## cubic CdRhNiSn (F-43m)
r2SCAN results
remark: without LO-TO splitting
ω_max(Γ): 179 cm^-1

## tetragonal NaCu2AsTe4 (I-42m)
r2SCAN results
remark: without LO-TO splitting
ω_max(Γ): 204 cm^-1

## tetragonal ordered Ta0.75Nb0.25Cr2 (P-4m2)
PET-OMat-S (machine-learned potential) results
remark: without LO-TO splitting
ω_max(Γ): 401 cm^-1

## rhombohedral Sc3In3TiSe8 (R-3m)
r2SCAN results
remark: without LO-TO splitting
ω_max(Γ): 284 cm^-1

## tetragonal HfThCl8 (I-4m2), +1% biaxial strain parallel to (110)
PBEsol results
remark: without LO-TO splitting
ω_max(Γ): 343 cm^-1

## Li2BaTe2 (P-3m1)
PBEsol results
remark: without LO-TO splitting
ω_max(Γ): 313 cm^-1

## chalcopyrite AgAlTe2, ε_biax = +1.6% in the (110) plane, all other strains zero
PBEsol results
remark: without LO-TO splitting
ω_max(Γ): 300 cm^-1

## hexagonal YNb2B6 (P6/mmm)
MACE-MPA-0 (machine-learned potential) results
remark: without LO-TO splitting
ω_max(Γ): 820 cm^-1

## trigonal SrLaPt2P2 (P-3m1)
PBEsol results
remark: without LO-TO splitting
ω_max(Γ): 303 cm^-1

## monoclinic Nb6Pt3CuNi2 (C2/m), pressurized to 10 GPa
r2SCAN results
remark: without LO-TO splitting
ω_max(Γ): 288 cm^-1

## L21 GdPd2In, +1% biaxial strain parallel to (001)
r2SCAN results
remark: without LO-TO splitting
ω_max(Γ): 140 cm^-1

## tetragonal Rb2SeI4 (I4/mmm)
SevenNet-0 (machine-learned potential) results
remark: without LO-TO splitting
ω_max(Γ): 146 cm^-1

## orthorhombic Li2TlCl3 (Immm)
PET-MAD-S 1.6 (machine-learned potential) results
remark: without LO-TO splitting
ω_max(Γ): 345 cm^-1

## CsGaCdBr6 (P312)
HSE06 results
remark: without LO-TO splitting
ω_max(Γ): 199 cm^-1

## Mg3ZnSi2O8 (Cm), +1% uniaxial strain along [001]
MACE-MPA-0 (machine-learned potential) results
remark: without LO-TO splitting
ω_max(Γ): 799 cm^-1

## two-layer pseudowollastonite (CaSiO3)
r2SCAN results
remark: without LO-TO splitting
ω_max(Γ): 1172 cm^-1

## rhombohedral AuAg (R-3m)
r2SCAN results
remark: without LO-TO splitting
ω_max(Γ): 163 cm^-1

## CoAlGe (P4/nmm), +1% biaxial strain in the (110) plane
PET-OMat-S (machine-learned potential) results
remark: without LO-TO splitting
ω_max(Γ): 332 cm^-1

## orthorhombic MgP2 (Pna2_1)
PBEsol results
remark: without LO-TO splitting
ω_max(Γ): 463 cm^-1

## monoclinic LaO2 (C2/m)
LDA results
remark: without LO-TO splitting
ω_max(Γ): 869 cm^-1

## hexagonal W2GeC (P6_3/mmc)
r2SCAN results
remark: without LO-TO splitting
ω_max(Γ): 622 cm^-1

## orthorhombic SrZn2GaSn (Imm2)
PET-MAD-S 1.6 (machine-learned potential) results
remark: without LO-TO splitting
ω_max(Γ): 212 cm^-1

## hexagonal CuAg (P-6m2)
EAM (force field) results
remark: without LO-TO splitting
ω_max(Γ): 213 cm^-1

## tetragonal WRu2Ni (P4/mmm), [001] axis strained uniaxially by -2%
MACE-MPA-0 (machine-learned potential) results
remark: without LO-TO splitting
ω_max(Γ): 211 cm^-1

## L10 CoPt (P4/mmm), -1.2% uniaxial strain along [110]
MEAM (force field) results
remark: without LO-TO splitting
ω_max(Γ): 222 cm^-1

## orthorhombic CdSiPSb (I2_12_12_1)
PBEsol results
remark: without LO-TO splitting
ω_max(Γ): 430 cm^-1

## orthorhombic YSeI (Pmmn)
rVV10 results
remark: without LO-TO splitting
ω_max(Γ): 193 cm^-1

## C15 TiCo2 (Fd-3m), +3.6% shear strain between [001] and [110]
MEAM (force field) results
remark: without LO-TO splitting
ω_max(Γ): 397 cm^-1

## monoclinic V5Ni (P2/m), +1.5% biaxial strain parallel to (001)
MEAM (force field) results
remark: without LO-TO splitting
ω_max(Γ): 301 cm^-1

## tetragonal AuIn2AsTe2 (I-4m2)
r2SCAN results
remark: without LO-TO splitting
ω_max(Γ): 202 cm^-1

## lonsdaleite-type Sn
r2SCAN results
remark: without LO-TO splitting
ω_max(Γ): 192 cm^-1
experiment: Sn (β-Sn, I41/amd): highest zone-centre phonon 126.6 cm⁻¹ (Γ5 mode, zero-pressure value of fit to pressure data, Raman spectroscopy)

## hexagonal Ir2Si (P-62m)
r2SCAN results
remark: without LO-TO splitting
ω_max(Γ): 449 cm^-1